Relaxed structures from a DFT study of Ru(acac)2(CO)2 adsorbed on Ru(10-15) precovered with 5.9 CO per nm²

They can include metastable forms and reference structures, such as a clean host or a free molecule. Learned potentials proposed many of the starting structures, and made any amorphous part.

A slab (C22H14O16Ru101), relaxed in rev-vdW-DF2 with the first 50 atoms held:
153
Lattice="14.2115 0 0 -6.4626 11.9131 0 0 0 27.5" pbc="T T F"
Ru 7.378 0.919 6
Ru 6.086 3.301 6
Ru 4.793 5.684 6
Ru 3.501 8.067 6
Ru 2.208 10.449 6
Ru 0.273 0.148 6.134
Ru -1.02 2.53 6.134
Ru -2.312 4.913 6.134
Ru -3.605 7.296 6.134
Ru -4.897 9.678 6.134
Ru 4.793 1.058 6.803
Ru 3.501 3.441 6.803
Ru 2.208 5.824 6.803
Ru 0.916 8.206 6.803
Ru -0.377 10.589 6.803
Ru 11.899 0.287 6.937
Ru 10.607 2.67 6.937
Ru 9.314 5.053 6.937
Ru 8.022 7.435 6.937
Ru 6.729 9.818 6.937
Ru 2.208 1.198 7.607
Ru 0.916 3.581 7.607
Ru -0.377 5.963 7.607
Ru -1.669 8.346 7.607
Ru -2.962 10.729 7.607
Ru 9.314 0.427 7.741
Ru 8.022 2.81 7.741
Ru 6.729 5.192 7.741
Ru 5.437 7.575 7.741
Ru 4.144 9.957 7.741
Ru -0.377 1.338 8.41
Ru -1.669 3.72 8.41
Ru -2.962 6.103 8.41
Ru -4.254 8.485 8.41
Ru -5.547 10.868 8.41
Ru 6.729 0.567 8.544
Ru 5.437 2.949 8.544
Ru 4.144 5.332 8.544
Ru 2.852 7.714 8.544
Ru 1.559 10.097 8.544
Ru 11.25 1.477 9.214
Ru 9.957 3.86 9.214
Ru 8.665 6.242 9.214
Ru 7.372 8.625 9.214
Ru 6.08 11.008 9.214
Ru 4.144 0.706 9.348
Ru 2.852 3.089 9.348
Ru 1.559 5.471 9.348
Ru 0.267 7.854 9.348
Ru -1.026 10.237 9.348
Ru 8.673 1.627 10.03
Ru 7.367 3.98 10.014
Ru 6.065 6.377 10.005
Ru 4.769 8.752 10.002
Ru 3.48 11.149 10.01
Ru 1.562 0.835 10.132
Ru 0.252 3.236 10.119
Ru -1.018 5.614 10.146
Ru -2.33 7.99 10.148
Ru -3.592 10.38 10.15
Ru 6.053 1.749 10.793
Ru 4.779 4.149 10.785
Ru 3.498 6.516 10.81
Ru 2.205 8.885 10.787
Ru 0.895 11.286 10.795
Ru 13.163 0.964 10.92
Ru 10.584 5.749 10.935
Ru 9.304 8.164 10.948
Ru 8.021 10.513 10.947
Ru 11.865 3.358 10.986
Ru 3.484 1.859 11.61
Ru 2.154 4.257 11.583
Ru 0.881 6.642 11.633
Ru -0.427 9.021 11.592
Ru -1.686 11.444 11.614
Ru 8.013 5.889 11.67
Ru 6.731 8.274 11.689
Ru 5.417 10.666 11.659
Ru 10.57 1.092 11.793
Ru 9.241 3.505 11.805
Ru 0.874 2.063 12.318
Ru -0.396 4.413 12.339
Ru -1.693 6.767 12.343
Ru -2.982 9.18 12.398
Ru 7.96 1.235 12.511
Ru 6.627 3.564 12.483
Ru 5.437 5.993 12.506
Ru 2.715 10.776 12.535
Ru -4.288 11.538 12.504
Ru 4.121 8.44 12.564
Ru 12.608 2.24 13.19
Ru 11.258 4.579 13.157
Ru 9.932 6.957 13.203
Ru 1.594 8.602 13.248
Ru 8.511 9.276 13.234
Ru 7.25 11.697 13.183
Ru 5.449 1.415 13.312
Ru 4.181 3.797 13.329
Ru 0.231 10.836 13.321
Ru 2.783 6.172 13.379
C 7.77 7.129 13.38
C 6.362 9.754 13.375
C 9.761 0.645 13.638
C 9.392 3.927 13.822
C 2.094 0.793 14.067
O 6.893 6.629 14.143
O 5.456 9.268 14.122
O 1.79 1.966 14.316
O -2.317 9.769 14.372
H -0.999 7.451 14.504
C 2.977 7.701 14.644
C 1.901 5.176 14.73
O 9.935 0.729 14.813
C 12.187 3.263 14.781
C -1.047 9.603 14.828
C 13.137 0.332 14.914
O 8.824 3.836 14.855
C 10.371 6.764 15.025
O 4.602 0.63 15.132
C 4.83 4.134 15.074
C -0.719 8.205 15.267
O -5.058 9.837 15.35
Ru -3.522 11.266 15.258
C 5.854 0.155 15.376
C -0.302 10.673 15.416
H 0.349 8.081 15.511
O 1.345 4.671 15.613
O 3.194 8.099 15.739
H 6.685 2.121 15.8
O 12.121 3.623 15.893
O 12.863 0.388 16.045
H 7.487 7.713 15.959
H 0.57 10.387 16.013
H 7.781 0.762 16.148
O 5.222 4.352 16.142
H 6.685 9.275 16.094
C 6.734 1.088 16.169
O -3.609 6.671 16.161
H -1.307 7.965 16.17
C 2.026 0.45 16.451
C 7.464 8.645 16.545
C 8.784 9.333 16.505
O -2.646 10.482 16.977
H 6.373 1.093 17.214
O 1.531 1.1 17.262
H 7.183 8.396 17.574
C -4.658 9.383 17.67
C -3.328 9.808 17.829
H 9.106 8.899 18.537
H -1.983 8.522 18.868
C -2.579 9.426 19.075
H -1.886 10.228 19.361
H -3.259 9.197 19.904

A slab (C22H14O16Ru101), relaxed in rev-vdW-DF2 with the first 50 atoms held:
153
Lattice="14.2115 0 0 -6.4626 11.9131 0 0 0 27.5" pbc="T T F"
Ru 7.378 0.919 6
Ru 6.086 3.301 6
Ru 4.793 5.684 6
Ru 3.501 8.067 6
Ru 2.208 10.449 6
Ru 0.273 0.148 6.134
Ru -1.02 2.53 6.134
Ru -2.312 4.913 6.134
Ru -3.605 7.296 6.134
Ru -4.897 9.678 6.134
Ru 4.793 1.058 6.803
Ru 3.501 3.441 6.803
Ru 2.208 5.824 6.803
Ru 0.916 8.206 6.803
Ru -0.377 10.589 6.803
Ru 11.899 0.287 6.937
Ru 10.607 2.67 6.937
Ru 9.314 5.053 6.937
Ru 8.022 7.435 6.937
Ru 6.729 9.818 6.937
Ru 2.208 1.198 7.607
Ru 0.916 3.581 7.607
Ru -0.377 5.963 7.607
Ru -1.669 8.346 7.607
Ru -2.962 10.729 7.607
Ru 9.314 0.427 7.741
Ru 8.022 2.81 7.741
Ru 6.729 5.192 7.741
Ru 5.437 7.575 7.741
Ru 4.144 9.957 7.741
Ru -0.377 1.338 8.41
Ru -1.669 3.72 8.41
Ru -2.962 6.103 8.41
Ru -4.254 8.485 8.41
Ru -5.547 10.868 8.41
Ru 6.729 0.567 8.544
Ru 5.437 2.949 8.544
Ru 4.144 5.332 8.544
Ru 2.852 7.714 8.544
Ru 1.559 10.097 8.544
Ru 11.25 1.477 9.214
Ru 9.957 3.86 9.214
Ru 8.665 6.242 9.214
Ru 7.372 8.625 9.214
Ru 6.08 11.008 9.214
Ru 4.144 0.706 9.348
Ru 2.852 3.089 9.348
Ru 1.559 5.471 9.348
Ru 0.267 7.854 9.348
Ru -1.026 10.237 9.348
Ru 8.657 1.611 10.011
Ru 7.368 4 10.002
Ru 6.073 6.371 9.993
Ru 4.775 8.751 10.002
Ru 3.48 11.148 9.993
Ru 1.57 0.841 10.138
Ru 0.27 3.244 10.126
Ru -1.022 5.613 10.128
Ru -2.327 7.998 10.128
Ru -3.596 10.382 10.142
Ru 6.052 1.741 10.805
Ru 4.78 4.16 10.754
Ru 3.503 6.524 10.803
Ru 2.216 8.897 10.783
Ru 0.882 11.285 10.777
Ru 13.167 0.973 10.925
Ru 10.571 5.738 10.927
Ru 9.294 8.143 10.939
Ru 8.023 10.524 10.929
Ru 11.868 3.353 10.957
Ru 3.493 1.879 11.618
Ru 2.178 4.258 11.618
Ru 0.873 6.63 11.608
Ru -0.417 9.041 11.59
Ru -1.679 11.435 11.638
Ru 10.589 1.12 11.691
Ru 9.283 3.491 11.704
Ru 7.998 5.891 11.703
Ru 6.726 8.262 11.7
Ru 5.406 10.67 11.663
Ru 0.873 2.064 12.334
Ru -0.446 4.4 12.333
Ru -1.694 6.777 12.321
Ru -2.976 9.172 12.377
Ru 7.952 1.25 12.457
Ru 5.41 5.989 12.527
Ru 4.163 8.439 12.529
Ru -4.31 11.528 12.507
Ru 6.713 3.618 12.58
Ru 2.787 10.83 12.564
Ru 11.32 4.56 13.147
Ru 10.011 6.924 13.128
Ru 12.536 2.253 13.154
Ru 8.56 9.295 13.178
Ru 7.222 11.675 13.188
Ru 5.467 1.382 13.331
Ru 4.151 3.736 13.317
Ru 1.574 8.547 13.253
Ru 0.249 10.857 13.336
Ru 2.835 6.13 13.38
C 6.38 9.677 13.371
C 2.001 0.747 14.1
O 5.498 9.204 14.154
C 7.322 4.106 14.302
O -2.363 9.736 14.349
C 3.222 11.424 14.306
O 1.677 1.903 14.379
C 11.237 3.002 14.543
C 4.55 6.219 14.456
H -0.991 7.4 14.473
C 1.729 5.501 14.784
C -1.114 9.549 14.838
C 13.129 0.295 14.924
C 10.341 6.2 14.858
C 2.566 8.521 14.883
O 4.542 0.553 15.1
C 4.129 3.407 15.176
H 7.784 7.503 15.205
C -0.846 8.142 15.286
O -5.042 9.706 15.258
Ru -3.579 11.199 15.251
C 5.793 0.096 15.378
O 7.656 4.384 15.377
C -0.357 10.611 15.41
O 3.443 11.745 15.397
O 10.665 2.763 15.541
O 5.054 6.4 15.507
O 1.07 5.133 15.663
H 0.164 8.011 15.695
H 6.535 2.059 15.941
O 3.029 8.622 15.943
O 12.847 0.427 16.045
O 10.477 5.973 15.998
H 0.496 10.322 16.032
H -1.584 7.882 16.067
H 6.808 8.644 16.134
H 7.679 0.724 16.241
C 6.62 1.01 16.247
C 7.735 8.049 16.165
O 4.069 3.264 16.325
C 8.915 8.949 16.299
C 1.948 0.32 16.484
H 7.676 7.321 16.981
O -2.704 10.415 16.972
O 1.438 0.91 17.33
H 6.235 0.94 17.281
C -4.538 8.944 17.471
C -3.309 9.578 17.734
H 9.316 8.268 18.245
H -1.591 8.812 18.748
C -2.568 9.253 19.001
H -3.12 8.555 19.638
H -2.369 10.182 19.554

A slab (C22H14O16Ru101), relaxed in rev-vdW-DF2 with the first 50 atoms held:
153
Lattice="14.2115 0 0 -6.4626 11.9131 0 0 0 27.5" pbc="T T F"
Ru 7.378 0.919 6
Ru 6.086 3.301 6
Ru 4.793 5.684 6
Ru 3.501 8.067 6
Ru 2.208 10.449 6
Ru 0.273 0.148 6.134
Ru -1.02 2.53 6.134
Ru -2.312 4.913 6.134
Ru -3.605 7.296 6.134
Ru -4.897 9.678 6.134
Ru 4.793 1.058 6.803
Ru 3.501 3.441 6.803
Ru 2.208 5.824 6.803
Ru 0.916 8.206 6.803
Ru -0.377 10.589 6.803
Ru 11.899 0.287 6.937
Ru 10.607 2.67 6.937
Ru 9.314 5.053 6.937
Ru 8.022 7.435 6.937
Ru 6.729 9.818 6.937
Ru 2.208 1.198 7.607
Ru 0.916 3.581 7.607
Ru -0.377 5.963 7.607
Ru -1.669 8.346 7.607
Ru -2.962 10.729 7.607
Ru 9.314 0.427 7.741
Ru 8.022 2.81 7.741
Ru 6.729 5.192 7.741
Ru 5.437 7.575 7.741
Ru 4.144 9.957 7.741
Ru -0.377 1.338 8.41
Ru -1.669 3.72 8.41
Ru -2.962 6.103 8.41
Ru -4.254 8.485 8.41
Ru -5.547 10.868 8.41
Ru 6.729 0.567 8.544
Ru 5.437 2.949 8.544
Ru 4.144 5.332 8.544
Ru 2.852 7.714 8.544
Ru 1.559 10.097 8.544
Ru 11.25 1.477 9.214
Ru 9.957 3.86 9.214
Ru 8.665 6.242 9.214
Ru 7.372 8.625 9.214
Ru 6.08 11.008 9.214
Ru 4.144 0.706 9.348
Ru 2.852 3.089 9.348
Ru 1.559 5.471 9.348
Ru 0.267 7.854 9.348
Ru -1.026 10.237 9.348
Ru 8.66 1.62 10.022
Ru 7.378 3.996 10.013
Ru 6.073 6.373 10.017
Ru 4.766 8.753 9.997
Ru 3.479 11.15 9.995
Ru 1.571 0.843 10.137
Ru 0.26 3.243 10.12
Ru -1.02 5.618 10.135
Ru -2.325 8 10.136
Ru -3.593 10.385 10.141
Ru 6.058 1.748 10.804
Ru 4.774 4.162 10.761
Ru 3.493 6.522 10.814
Ru 2.203 8.893 10.787
Ru 0.887 11.299 10.782
Ru 13.171 0.966 10.912
Ru 10.585 5.732 10.949
Ru 9.299 8.147 10.942
Ru 8.023 10.522 10.932
Ru 11.877 3.352 10.962
Ru 3.486 1.88 11.615
Ru 2.166 4.251 11.605
Ru 0.87 6.663 11.619
Ru -0.395 9.032 11.603
Ru -1.686 11.444 11.631
Ru 10.598 1.105 11.689
Ru 7.997 5.91 11.708
Ru 6.735 8.263 11.698
Ru 5.398 10.668 11.66
Ru 9.264 3.466 11.808
Ru 0.866 2.06 12.32
Ru -0.417 4.421 12.332
Ru -1.695 6.786 12.33
Ru -2.967 9.188 12.382
Ru 7.938 1.247 12.476
Ru 5.396 6.005 12.482
Ru 4.137 8.431 12.521
Ru -4.303 11.529 12.505
Ru 6.651 3.645 12.568
Ru 2.77 10.81 12.578
Ru 11.261 4.57 13.139
Ru 10.016 6.962 13.136
Ru 12.609 2.223 13.181
Ru 1.575 8.578 13.218
Ru 8.58 9.298 13.18
Ru 7.212 11.656 13.185
Ru 5.444 1.41 13.33
Ru 4.113 3.769 13.301
Ru 0.22 10.852 13.323
Ru 2.819 6.189 13.428
C 6.383 9.655 13.35
C 9.729 3.312 13.802
C 2.01 0.755 14.089
O 5.51 9.165 14.136
C 6.929 4.467 14.26
O 1.677 1.91 14.365
O -2.334 9.759 14.366
C 3.167 11.198 14.383
H -0.987 7.484 14.495
C 1.499 5.429 14.555
O 9.4 2.841 14.837
C -1.045 9.638 14.802
C 12.487 3.067 14.884
C 10.248 6.325 14.904
C 3.764 6.854 14.933
C 13.128 0.146 14.957
O 4.515 0.624 15.127
C 4.065 3.619 15.186
C -0.694 8.244 15.246
O 7.102 4.902 15.325
H 7.69 7.595 15.268
O -5.034 9.728 15.26
Ru -3.57 11.218 15.252
C 5.778 0.198 15.383
O 0.769 5.033 15.366
C -0.33 10.723 15.407
H 0.385 8.127 15.46
O 3.371 11.415 15.504
H 6.498 2.189 15.87
O 4.275 7.181 15.921
O -1.759 3.471 15.972
O 10.346 6.018 16.027
H 0.528 10.456 16.031
O 12.831 0.162 16.081
H 7.671 0.884 16.185
C 6.607 1.15 16.209
H -1.252 8 16.169
C 7.681 8.155 16.219
H 6.783 8.793 16.199
O 4.003 3.537 16.342
C 8.901 9.006 16.323
C 1.937 0.335 16.472
H 7.608 7.443 17.048
O -2.687 10.435 16.975
O 1.413 0.929 17.307
H 6.242 1.107 17.252
C -4.545 8.998 17.485
C -3.295 9.601 17.732
H 9.302 8.339 18.272
C -2.567 9.233 18.998
H -1.578 9.704 19.017
H -2.464 8.142 19.082
H -3.145 9.575 19.871

A slab (C22H14O16Ru101), relaxed in rev-vdW-DF2 with the first 50 atoms held:
153
Lattice="14.2115 0 0 -6.4626 11.9131 0 0 0 27.5" pbc="T T F"
Ru 7.378 0.919 6
Ru 6.086 3.301 6
Ru 4.793 5.684 6
Ru 3.501 8.067 6
Ru 2.208 10.449 6
Ru 0.273 0.148 6.134
Ru -1.02 2.53 6.134
Ru -2.312 4.913 6.134
Ru -3.605 7.296 6.134
Ru -4.897 9.678 6.134
Ru 4.793 1.058 6.803
Ru 3.501 3.441 6.803
Ru 2.208 5.824 6.803
Ru 0.916 8.206 6.803
Ru -0.377 10.589 6.803
Ru 11.899 0.287 6.937
Ru 10.607 2.67 6.937
Ru 9.314 5.053 6.937
Ru 8.022 7.435 6.937
Ru 6.729 9.818 6.937
Ru 2.208 1.198 7.607
Ru 0.916 3.581 7.607
Ru -0.377 5.963 7.607
Ru -1.669 8.346 7.607
Ru -2.962 10.729 7.607
Ru 9.314 0.427 7.741
Ru 8.022 2.81 7.741
Ru 6.729 5.192 7.741
Ru 5.437 7.575 7.741
Ru 4.144 9.957 7.741
Ru -0.377 1.338 8.41
Ru -1.669 3.72 8.41
Ru -2.962 6.103 8.41
Ru -4.254 8.485 8.41
Ru -5.547 10.868 8.41
Ru 6.729 0.567 8.544
Ru 5.437 2.949 8.544
Ru 4.144 5.332 8.544
Ru 2.852 7.714 8.544
Ru 1.559 10.097 8.544
Ru 11.25 1.477 9.214
Ru 9.957 3.86 9.214
Ru 8.665 6.242 9.214
Ru 7.372 8.625 9.214
Ru 6.08 11.008 9.214
Ru 4.144 0.706 9.348
Ru 2.852 3.089 9.348
Ru 1.559 5.471 9.348
Ru 0.267 7.854 9.348
Ru -1.026 10.237 9.348
Ru 8.668 1.621 10.021
Ru 7.382 3.998 10.036
Ru 6.076 6.381 10.021
Ru 4.769 8.753 10
Ru 3.479 11.15 9.995
Ru 1.571 0.838 10.131
Ru 0.252 3.241 10.115
Ru -1.022 5.618 10.148
Ru -2.333 7.99 10.151
Ru -3.598 10.373 10.151
Ru 6.062 1.759 10.812
Ru 4.778 4.142 10.768
Ru 3.493 6.521 10.802
Ru 2.208 8.89 10.79
Ru 0.882 11.292 10.776
Ru 13.164 0.963 10.907
Ru 10.582 5.745 10.943
Ru 8.018 10.519 10.939
Ru 11.876 3.355 10.975
Ru 9.292 8.156 10.971
Ru 3.483 1.861 11.606
Ru 2.153 4.253 11.584
Ru 0.874 6.65 11.637
Ru -0.421 9.033 11.583
Ru -1.683 11.435 11.619
Ru 10.594 1.106 11.695
Ru 6.733 8.281 11.689
Ru 5.397 10.669 11.666
Ru 9.251 3.467 11.827
Ru 7.948 5.878 11.764
Ru 0.873 2.062 12.306
Ru -0.404 4.417 12.337
Ru -1.681 6.77 12.348
Ru -2.974 9.195 12.406
Ru 7.94 1.24 12.469
Ru 6.621 3.571 12.49
Ru 5.36 5.971 12.49
Ru -4.305 11.537 12.507
Ru 4.132 8.407 12.579
Ru 2.78 10.825 12.566
Ru 11.272 4.571 13.146
Ru 12.61 2.222 13.189
Ru 9.942 6.945 13.203
Ru 1.587 8.586 13.246
Ru 8.569 9.347 13.215
Ru 7.213 11.691 13.174
Ru 5.447 1.407 13.312
Ru 4.173 3.803 13.339
C 6.407 9.666 13.347
Ru 0.235 10.85 13.321
Ru 2.766 6.171 13.372
C 9.541 3.594 13.847
C 8.075 6.311 13.773
C 2.109 0.81 14.061
O 5.534 9.132 14.112
O 1.78 1.978 14.305
O -2.311 9.793 14.373
C 3.225 11.235 14.354
H -0.978 7.484 14.505
C 2.967 7.717 14.636
O 7.385 6.128 14.728
C 12.373 3.295 14.763
C 1.948 5.163 14.758
C -1.024 9.643 14.805
C 13.115 0.359 14.901
O 9.119 3.354 14.924
C 10.474 6.869 15.015
C 4.768 4.028 15.117
O 4.617 0.668 15.156
C -0.677 8.249 15.248
O -5.046 9.885 15.329
Ru -3.506 11.297 15.256
C 5.867 0.192 15.393
C -0.285 10.71 15.413
H 0.401 8.133 15.454
O 3.464 11.464 15.465
O 1.427 4.658 15.661
O 3.205 8.091 15.737
H 7.249 8.09 15.719
H 6.712 2.15 15.824
O -1.852 3.762 15.836
O 12.869 0.429 16.04
H 0.577 10.419 16.021
O -3.477 6.811 16.145
H 7.789 0.781 16.192
C 6.746 1.118 16.195
O 5.103 4.17 16.218
H -1.222 8.015 16.179
C 2.044 0.484 16.449
H 6.659 9.625 16.359
C 7.396 8.822 16.522
C 8.765 9.405 16.487
O -2.643 10.488 16.975
H 6.372 1.128 17.235
O 1.548 1.136 17.258
H 7.191 8.336 17.483
C -4.678 9.418 17.65
C -3.334 9.807 17.812
H 9.072 8.943 18.513
H -2.026 8.454 18.809
C -2.589 9.373 19.042
H -1.867 10.143 19.34
H -3.27 9.147 19.872

A slab (C22H14O16Ru101), relaxed in rev-vdW-DF2 with the first 50 atoms held:
153
Lattice="14.2115 0 0 -6.4626 11.9131 0 0 0 27.5" pbc="T T F"
Ru 7.378 0.919 6
Ru 6.086 3.301 6
Ru 4.793 5.684 6
Ru 3.501 8.067 6
Ru 2.208 10.449 6
Ru 0.273 0.148 6.134
Ru -1.02 2.53 6.134
Ru -2.312 4.913 6.134
Ru -3.605 7.296 6.134
Ru -4.897 9.678 6.134
Ru 4.793 1.058 6.803
Ru 3.501 3.441 6.803
Ru 2.208 5.824 6.803
Ru 0.916 8.206 6.803
Ru -0.377 10.589 6.803
Ru 11.899 0.287 6.937
Ru 10.607 2.67 6.937
Ru 9.314 5.053 6.937
Ru 8.022 7.435 6.937
Ru 6.729 9.818 6.937
Ru 2.208 1.198 7.607
Ru 0.916 3.581 7.607
Ru -0.377 5.963 7.607
Ru -1.669 8.346 7.607
Ru -2.962 10.729 7.607
Ru 9.314 0.427 7.741
Ru 8.022 2.81 7.741
Ru 6.729 5.192 7.741
Ru 5.437 7.575 7.741
Ru 4.144 9.957 7.741
Ru -0.377 1.338 8.41
Ru -1.669 3.72 8.41
Ru -2.962 6.103 8.41
Ru -4.254 8.485 8.41
Ru -5.547 10.868 8.41
Ru 6.729 0.567 8.544
Ru 5.437 2.949 8.544
Ru 4.144 5.332 8.544
Ru 2.852 7.714 8.544
Ru 1.559 10.097 8.544
Ru 11.25 1.477 9.214
Ru 9.957 3.86 9.214
Ru 8.665 6.242 9.214
Ru 7.372 8.625 9.214
Ru 6.08 11.008 9.214
Ru 4.144 0.706 9.348
Ru 2.852 3.089 9.348
Ru 1.559 5.471 9.348
Ru 0.267 7.854 9.348
Ru -1.026 10.237 9.348
Ru 8.677 1.619 10.02
Ru 7.377 4.002 10.017
Ru 6.085 6.387 10.017
Ru 4.793 8.772 10.014
Ru 3.498 11.151 10.025
Ru 1.558 0.843 10.13
Ru 0.266 3.229 10.133
Ru -1.023 5.607 10.132
Ru -2.325 7.989 10.13
Ru -3.609 10.378 10.132
Ru 6.077 1.758 10.766
Ru 4.787 4.132 10.774
Ru 3.489 6.53 10.779
Ru 2.197 8.903 10.758
Ru 0.905 11.286 10.762
Ru 13.171 0.98 10.934
Ru 11.874 3.359 10.923
Ru 10.575 5.736 10.923
Ru 9.296 8.125 10.939
Ru 7.991 10.498 10.904
Ru 3.46 1.871 11.596
Ru 2.16 4.266 11.624
Ru 0.876 6.651 11.611
Ru -0.431 9.02 11.588
Ru -1.706 11.412 11.628
Ru 10.582 1.101 11.718
Ru 9.282 3.489 11.711
Ru 7.992 5.881 11.705
Ru 6.693 8.261 11.712
Ru 5.404 10.654 11.708
Ru 0.933 2.052 12.344
Ru -0.393 4.407 12.345
Ru -1.705 6.785 12.348
Ru -2.963 9.19 12.345
Ru -4.29 11.551 12.343
Ru 7.999 1.256 12.474
Ru 6.706 3.627 12.461
Ru 5.414 6.02 12.479
Ru 4.12 8.423 12.464
Ru 2.794 10.762 12.474
Ru 12.613 2.234 13.196
Ru 11.266 4.566 13.182
Ru 10.01 6.97 13.178
Ru 8.7 9.349 13.192
Ru 7.431 11.727 13.18
Ru 5.486 1.42 13.346
Ru 4.172 3.821 13.312
Ru 2.907 6.201 13.321
Ru 1.561 8.533 13.33
Ru 0.267 10.963 13.313
C 9.784 5.329 14.441
C 7.246 10.149 14.484
C 11.366 2.999 14.622
C 4.342 5.418 14.617
C 13.398 1.056 14.737
C 9.084 8.03 14.725
C 0.448 9.493 14.74
C 6.591 0.454 14.806
C 4.897 2.674 14.854
C 2.445 7.547 14.862
H -3.176 11.557 15.168
O 9.111 4.993 15.337
O 6.614 9.819 15.416
O 4.876 5.707 15.629
O 10.896 2.747 15.663
O -0.024 9.287 15.796
H 1.974 0.609 15.935
O 6.926 0.588 15.928
O 13.525 1.124 15.905
O 8.918 7.901 15.878
O 4.864 2.717 16.029
O 2.6 7.575 16.026
C 2.879 0.019 16.125
H 3.654 0.664 16.565
O -2.407 6.33 16.859
C -3.83 10.776 17.049
O -2.805 10.025 17.241
H -5.877 11.29 17.323
C -2.549 7.203 17.598
C -5.099 10.586 17.614
H 1.504 11 17.829
H 6.855 8.533 18.012
H 1.673 9.236 18.107
C 8.711 9.489 18.404
C 1.33 10.181 18.542
H 6.68 10.219 18.555
O -0.677 8.958 18.696
C 7.252 9.295 18.702
Ru -2.699 8.662 18.778
O 9.475 8.573 18.873
C -0.135 10.104 18.872
H 6.29 0.248 19.429
H 1.911 10.405 19.449
C -0.778 11.257 19.373
H 7.123 8.921 19.725
O -2.909 10.345 19.948
C -2.067 11.316 19.919
H 3.001 1.013 20.017
C -2.553 7.48 20.232
H 4.656 1.47 20.53
C 3.903 0.675 20.551
O -2.484 6.75 21.121
H 3.604 0.478 21.59

A slab (C22H14O16Ru101), relaxed in rev-vdW-DF2 with the first 50 atoms held:
153
Lattice="14.2115 0 0 -6.4626 11.9131 0 0 0 27.5" pbc="T T F"
Ru 7.378 0.919 6
Ru 6.086 3.301 6
Ru 4.793 5.684 6
Ru 3.501 8.067 6
Ru 2.208 10.449 6
Ru 0.273 0.148 6.134
Ru -1.02 2.53 6.134
Ru -2.312 4.913 6.134
Ru -3.605 7.296 6.134
Ru -4.897 9.678 6.134
Ru 4.793 1.058 6.803
Ru 3.501 3.441 6.803
Ru 2.208 5.824 6.803
Ru 0.916 8.206 6.803
Ru -0.377 10.589 6.803
Ru 11.899 0.287 6.937
Ru 10.607 2.67 6.937
Ru 9.314 5.053 6.937
Ru 8.022 7.435 6.937
Ru 6.729 9.818 6.937
Ru 2.208 1.198 7.607
Ru 0.916 3.581 7.607
Ru -0.377 5.963 7.607
Ru -1.669 8.346 7.607
Ru -2.962 10.729 7.607
Ru 9.314 0.427 7.741
Ru 8.022 2.81 7.741
Ru 6.729 5.192 7.741
Ru 5.437 7.575 7.741
Ru 4.144 9.957 7.741
Ru -0.377 1.338 8.41
Ru -1.669 3.72 8.41
Ru -2.962 6.103 8.41
Ru -4.254 8.485 8.41
Ru -5.547 10.868 8.41
Ru 6.729 0.567 8.544
Ru 5.437 2.949 8.544
Ru 4.144 5.332 8.544
Ru 2.852 7.714 8.544
Ru 1.559 10.097 8.544
Ru 11.25 1.477 9.214
Ru 9.957 3.86 9.214
Ru 8.665 6.242 9.214
Ru 7.372 8.625 9.214
Ru 6.08 11.008 9.214
Ru 4.144 0.706 9.348
Ru 2.852 3.089 9.348
Ru 1.559 5.471 9.348
Ru 0.267 7.854 9.348
Ru -1.026 10.237 9.348
Ru 8.657 1.617 10.004
Ru 7.36 4.009 10.008
Ru 6.085 6.382 10.005
Ru 4.782 8.767 10.01
Ru 3.486 11.14 9.984
Ru 1.557 0.849 10.136
Ru 0.266 3.222 10.116
Ru -1.02 5.624 10.141
Ru -2.301 7.984 10.169
Ru -3.608 10.362 10.156
Ru 3.495 6.513 10.748
Ru 6.065 1.768 10.773
Ru 4.774 4.136 10.779
Ru 2.19 8.899 10.805
Ru 0.902 11.291 10.8
Ru 13.168 0.995 10.919
Ru 11.885 3.361 10.949
Ru 10.602 5.742 10.905
Ru 9.306 8.117 10.944
Ru 7.992 10.535 10.95
Ru 3.462 1.893 11.601
Ru 2.169 4.249 11.598
Ru 0.904 6.671 11.603
Ru -0.369 9.047 11.641
Ru 10.577 1.182 11.702
Ru 9.27 3.499 11.711
Ru 7.977 5.874 11.719
Ru 5.435 10.623 11.721
Ru -1.727 11.396 11.666
Ru 6.665 8.256 11.762
Ru 0.86 2.009 12.334
Ru 7.976 1.299 12.448
Ru -2.965 9.136 12.427
Ru -4.336 11.565 12.38
Ru 6.727 3.637 12.517
Ru -0.372 4.369 12.466
Ru 5.382 6.037 12.511
Ru -1.631 6.821 12.538
Ru 4.082 8.336 12.468
Ru 2.866 10.813 12.642
Ru 12.559 2.156 13.143
Ru 11.215 4.572 13.108
Ru 8.608 9.316 13.108
Ru 9.916 6.829 13.159
C 4.567 11.769 13.211
Ru 2.852 6.199 13.304
Ru 1.661 8.585 13.288
Ru 0.354 10.963 13.268
Ru 7.402 11.781 13.264
Ru 5.529 1.422 13.368
Ru 4.092 3.777 13.35
C 4.02 0.194 13.585
C 6.845 8.729 13.839
O 11.765 0.353 14.16
C 5.738 4.672 14.151
C -0.723 7.361 14.205
C 0.094 4.267 14.304
C -3.771 8.486 14.284
O -3.332 11.763 14.356
C 1.911 10.544 14.518
O 0.339 7.746 14.683
H 8.137 5.435 14.78
O 6.175 8.604 14.809
C 3.386 3.266 15.032
C 10.141 4.692 14.959
C 9.146 5.805 14.967
O -4.506 9.233 14.975
C -6.127 11.845 15.046
C 6.132 1.628 15.149
H 8.835 2.99 15.102
O 11.446 5.064 15.118
C 3.207 6.608 15.122
O 6.163 4.936 15.241
Ru -2.411 7.147 15.193
O 0.345 4.192 15.432
H 10.549 2.619 15.456
C 9.754 3.37 15.572
O 2.177 10.569 15.679
O -1.949 9.026 15.895
O 3.002 2.941 16.075
O -5.762 11.902 16.137
O 6.519 1.788 16.23
C 9.195 6.602 16.211
O 3.407 6.836 16.239
H 7.197 7.315 16.389
H 9.554 3.507 16.651
O -1.234 6.353 16.663
O 10.272 7.083 16.652
H -1.894 11.313 16.711
C -1.223 9.286 16.927
H -0.12 11.112 16.884
C 7.954 6.811 17.009
C -1.104 10.754 17.226
H 7.516 5.841 17.289
C -0.553 6.981 17.552
C -0.544 8.366 17.731
H 1.146 5.729 17.833
H 8.174 7.413 17.898
H -1.16 10.938 18.308
C 0.288 6.09 18.422
H 0.058 8.767 18.544
H -0.291 5.207 18.726
H 0.662 6.62 19.305
